SrSbO2Cl (Cmcm); HSE06; calculated widest DOS gap near the Fermi level E_F 4.191 eV; calculated energy of the lowest unoccupied state relative to the highest occupied state 4.191 eV